Simulation summary

[SCAN+rVV10] Ca2As (I4/mmm): DOS within ~0.4 eV of EF = 0.222 states/eV per atom